{"compound": "NbMoS₃Se", "space_group": "Pm, #6", "system": "freestanding sheet, 1 layer thick", "method": "TM", "remark": "doubtful: it includes the strain energy of another functional's geometry", "formation enthalpy [eV/atom]": -1.0}
{"compound": "Hf2TeSeH2I2", "space_group": "Pm", "method": "r2SCAN+D3(BJ)", "cell volume per atom [Å3/atom]": 22}
{"compound": "BaVAsO₆", "space_group": "P312, #149", "system": "neutral Li interstitial defect (Liᵢ), supercell size: 27 atoms", "method": "PBEsol+U", "total spin moment ms of the cell [Bohr magnetons]": 1, "largest local magnetic moment (spin contribution) [Bohr magnetons]": 0.400}
{"compound": "hexagonal InGaO3", "space_group": "P63/mmc", "system": "Cr substituting for In, 1 in 6", "method": "r2SCAN0", "calculated ε(lowest unoccupied) − ε(highest occupied) [eV]": 4.340, "total spin moment ms of the cell [Bohr magnetons]": 3, "largest local magnetic moment (spin contribution) [Bohr magnetons]": 2.680}
{"compound": "Sr2PbO4-type Cd₂SnO₄ (010) surface", "system": "film 9.9 angstroms in thickness", "method": "vdW-DF-cx", "electron affinity [eV]": 5.2}
{"compound": "γ′-Pt₃Al", "system": "Pd replacing Al (Pd(Al)), x_Pd = 25%", "method": "r2SCAN+SOC", "density of states N(E) averaged over approximately EF ± 0.4 eV [states/eV per atom]": 0.788}
{"compound": "MgRh₄Zn₂Ge", "space_group": "P4/mmm, #123", "system": "Ga replacing Zn (Ga(Zn)) (site 2 of 2), 1 in every 8 substituted", "method": "DFT-r2SCAN", "density of states N(E) averaged over approximately EF ± 0.4 eV [states/eV per atom]": 0.279}
{"compound": "Rb₂PdH₆", "space_group": "Fm3̄m, #225", "system": "Sr replacing Rb (Sr(Rb)), 1 in every 8 substituted", "method": "r2SCAN+rVV10", "calculated maximum gap around the Fermi energy [eV]": 3.402, "calculated ε(lowest unoccupied) − ε(highest occupied) [eV]": 0.000}
{"compound": "ZrCoSi", "space_group": "Pnma, #62", "system": "Ge replacing Si (Ge(Si)), x_Ge = 12.5%", "method": "DFT-HSE06", "density of states N(E) averaged over approximately EF ± 0.4 eV [states/eV per atom]": 0.457}
{"compound": "β-MgMoO4", "space_group": "C2/m", "system": "Ta substituting for Mg (site 2 of 2), 1 in 4", "method": "DFT-r2SCAN", "total spin moment ms of the cell [Bohr magnetons]": 3}
{"compound": "InAl₃P₂Sb₂", "space_group": "Cm, #8", "method": "DFT-PBEsol", "bulk modulus K [GPa]": 62}
{"compound": "Heusler NbNi₂Sn (110) surface", "system": "film 10.8 angstroms in thickness", "expt.": "bulk NbNi2Sn (Heusler, Fm-3m): band gap = 0 eV (a metal, no gap)", "method": "DFT-HSE06", "calculated band-gap energy [eV]": 0.0}
{"compound": "WCo₄Al", "space_group": "P3̄m1, #164", "method": "MACE-MPA-0 (machine-learned potential)", "remark": "without LO-TO splitting", "highest phonon wavenumber at q = 0 (without LO–TO splitting) [1/cm]": 335}
{"compound": "ZrTiSn", "system": "(001) slab, slab thickness of about 8 Å, surface indexed in the ordered cell", "method": "DFT (LDA)", "remark": "doubtful", "workfunction [eV]": 3.8}
{"compound": "TaSn₄S₆Se₄", "space_group": "P3m1, #156", "system": "As replacing S (As(S)) (site 6 of 6), 1 in every 18 substituted", "method": "TASK", "density of states N(E) averaged over approximately EF ± 0.4 eV [states/eV per atom]": 0.254}
{"compound": "AgAl₇", "space_group": "P4/mmm, #123", "system": "neutral missing Al atom (v(Al)) (site 4 of 4), 32-atom cell, Al-rich growth conditions", "method": "PET-MAD-S 1.6 (machine-learned potential)", "ΔEf [eV]": 0.7}